{"formula": "amorphous SiO2 with 4.1 OH/nm²", "case": "MoO2Cl2 adsorbed on a full inhibitor layer of dichlorodimethylsilane (bound by SiMe2Cl2 + H* → SiC2H6Cl* + HCl; 2.8 per nm²), less one molecule per cell,, 1.45 nm² cell, gas at 10 Pa", "xc": "transition-state theory on ωB97M-V//r2SCAN+rVV10", "remark": "not checked against measurements; one patch of a glass that a learned potential made; the slab has a lower form; with estimated vibrations", "base-10 logarithm of the equilibrium fractional coverage of the intact adsorbate at 400 °C, without reactions": -8.1}
{"formula": "Ru (0001), bare", "case": "H2O adsorbed on a full inhibitor layer of hexafluoroacetylacetone (enol) (bound by Hhfac → C5HO2F6* + ½ H2; 2.5 per nm²), 1.57 nm² cell, gas at 10 Pa", "xc": "transition-state theory on optB88-vdW//r2SCAN+rVV10", "remark": "r2SCAN+rVV10 missed its lab check on layers' densities and losses; includes a rearrangement of the surface", "base-10 logarithm of the equilibrium fractional coverage of the intact adsorbate at 250 °C, without reactions": -5.8}
{"formula": "amorphous Al2O3 with 7.2 OH/nm²", "case": "bis(tert-butylimido)bis(dimethylamido)molybdenum adsorbed on a full inhibitor layer of (dimethylamino)trimethylsilane (bound by SiMe3(NMe2) + H* → SiC3H9* + C2H7N; 2.7 per nm²), 1.11 nm² cell, gas at 10 Pa", "xc": "transition-state theory on HSE06-D3(BJ)//r2SCAN+rVV10", "remark": "not checked against measurements; crowded by its periodic images; one patch of a glass that a learned potential made; the slab has a lower form; with estimated vibrations", "base-10 logarithm of the equilibrium fractional coverage of the intact adsorbate at 250 °C, without reactions": -7.0}
{"formula": "a-Si3N4 with an areal density of 4.3 per nm² for NH2 and 4.3 per nm² for NH", "case": "SnCl4 adsorbed, 1.16 nm² cell, gas at 10 Pa", "xc": "transition-state theory on HSE06-D3(BJ)//r2SCAN+rVV10", "remark": "not checked against measurements; one patch of a glass that a learned potential made; the slab has a lower form", "base-10 logarithm of the equilibrium fractional coverage of the intact adsorbate at 250 °C, without reactions": 0.0}
{"formula": "clean (100) surface of TiN", "case": "tricarbonyl(2,3-dimethylbutadiene)ruthenium adsorbed on a full inhibitor layer of 3-hexyne (bound by hexyne → C6H9* + ½ H2; 2.8 per nm²), 1.78 nm² cell, gas at 10 Pa", "xc": "transition-state theory on r2SCAN+rVV10", "remark": "not checked against measurements; its electronic state is in doubt; with estimated vibrations", "base-10 logarithm of the equilibrium fractional coverage of the intact adsorbate at 250 °C, without reactions": -9.1}
{"formula": "W (110), bare", "case": "tetrakis(dimethylamido)hafnium adsorbed on a full inhibitor layer of benzenethiol (bound by PhSH → C6H5* + S* + ½ H2; 2.0 per nm²), less one molecule per cell,, 1.48 nm² cell, gas at 10 Pa", "xc": "transition-state theory on optB88-vdW//r2SCAN+rVV10", "remark": "not checked against measurements; with estimated vibrations", "base-10 logarithm of the equilibrium fractional coverage of the intact adsorbate at 250 °C, without reactions": -5.2}
{"formula": "bare Cu(111)", "case": "HfCl4 adsorbed on a full inhibitor layer of ethanethiol (bound by EtSH → C2H5S* + ½ H2; 6.1 per nm²), less one molecule per cell,, 1.48 nm² cell, gas at 10 Pa", "xc": "transition-state theory on optB88-vdW//r2SCAN+rVV10", "remark": "not checked against measurements; the inhibitors move aside, over an unknown barrier; with estimated vibrations", "base-10 logarithm of the equilibrium fractional coverage of the intact adsorbate at 250 °C, without reactions": -2.8}
{"formula": "Mo (110), bare", "case": "Mo(CO)6 adsorbed on a full inhibitor layer of butylphosphonic acid (bound by BuPO3H2 → PC4H10O3* + ½ H2; 5.9 per nm²), 1.54 nm² cell, gas at 10 Pa", "xc": "transition-state theory on r2SCAN+rVV10", "remark": "not checked against measurements; with estimated vibrations", "base-10 logarithm of the equilibrium fractional coverage of the intact adsorbate at 250 °C, without reactions": -9.7}
{"formula": "amorphous HfO2 with 6.7 OH/nm²", "case": "bis(cyclopentadienyl)dimethylhafnium adsorbed on a full inhibitor layer of butanethiol (bound by BuSH + OH* → C4H9S* + H2O; 3.3 per nm²), 1.19 nm² cell, gas at 10 Pa", "xc": "transition-state theory on ωB97M-V//r2SCAN+rVV10", "remark": "not checked against measurements; one patch of a glass that a learned potential made; with estimated vibrations", "base-10 logarithm of the equilibrium fractional coverage of the intact adsorbate at 250 °C, without reactions": -6.4}